Calculated properties

| crystal | symmetry | case | theory | remark | result | experiment |
|---|---|---|---|---|---|---|
| Ag2Sn3 | P63/mmc | - | optB88-vdW | - | mean density of states in a window of roughly ±0.2 eV centred on EF 0.446 states/eV per atom | - |
| Sc2Cr2CSi2 | C2/m | at 16 GPa | LDA | - | mean density of states in a window of roughly ±0.2 eV centred on EF 0.365 states/eV per atom | - |
| CoNi5 | C2/m | - | WC | - | mean density of states in a window of roughly ±0.2 eV centred on EF 1.287 states/eV per atom; spin polarization P close to the Fermi level -74.99 %; highest spin magnetic moment among all atomic sites 1.736 μB | - |
| post-perovskite Fe2O3 | Cmcm | -1.6% biaxial strain in the (001) plane | PBEsol | - | mean density of states in a window of roughly ±0.2 eV centred on EF 0.790 states/eV per atom; spin polarization P close to the Fermi level -86.23 %; highest spin magnetic moment among all atomic sites 3.695 μB | unstrained Fe2O3 (α, R-3c): ordered moment 4.9 μB (for Fe) |
| TaPt6Ga | P4/mmm | - | optB88-vdW | - | mean density of states in a window of roughly ±0.2 eV centred on EF 0.198 states/eV per atom | - |
| BaMg2Ag4 | I4/mmm | - | r²SCAN | - | mean density of states in a window of roughly ±0.2 eV centred on EF 0.309 states/eV per atom | - |
| LaYAgAl | P4mm | - | r2SCAN-L | - | mean density of states in a window of roughly ±0.2 eV centred on EF 0.723 states/eV per atom; average electron speed at the Fermi level 3.109 10⁵ m/s | - |
| RuAgCo2Al4 | I4/mmm | - | BEEF-vdW | - | mean density of states in a window of roughly ±0.2 eV centred on EF 0.437 states/eV per atom; modulus of rigidity (Hill average) 85.87 GPa; Hill-averaged Young's modulus 218.2 GPa; single-crystal elastic constant C11 271.4 GPa; single-crystal elastic constant C12 92.76 GPa; single-crystal elastic constant C13 125.5 GPa | - |
| BaAg2MnS4 | I222 | - | PBEsol | - | mean density of states in a window of roughly ±0.2 eV centred on EF 0.372 states/eV per atom; spin polarization P close to the Fermi level 86.33 %; highest spin magnetic moment among all atomic sites 2.853 μB | - |
| LiNbPt2 | P4/mmm | - | TPSS | - | mean density of states in a window of roughly ±0.2 eV centred on EF 0.618 states/eV per atom | - |
| ε-Co3N | - | -1% biaxial strain in the (11-20) plane | PBEsol | - | mean density of states in a window of roughly ±0.2 eV centred on EF 1.201 states/eV per atom; spin polarization P close to the Fermi level -41.07 %; highest spin magnetic moment among all atomic sites 0.825 μB; energy difference ΔE with respect to the unstrained lattice 2.237 meV/atom; direction-averaged in-plane stress σip (positive for tension) -3.989 GPa | - |
| ZrTa5C4 | P3m1 | - | r²SCAN | - | mean density of states in a window of roughly ±0.2 eV centred on EF 0.540 states/eV per atom | - |
| Pt2SSeTe2 | R3m | - | HSE06 | - | mean density of states in a window of roughly ±0.2 eV centred on EF 0.264 states/eV per atom | - |
| InCuGaF6 | P312 | - | r²SCAN | doubtful: a missing or small moment may come from starting with too little spin, or none | mean density of states in a window of roughly ±0.2 eV centred on EF 0.383 states/eV per atom | - |
| Ru2Al3 | I4/mmm | - | r²SCAN | - | mean density of states in a window of roughly ±0.2 eV centred on EF 0.244 states/eV per atom | - |
| NbWGe2Si2 | C2/m | at 2.5 GPa | AM05 | - | mean density of states in a window of roughly ±0.2 eV centred on EF 0.258 states/eV per atom | - |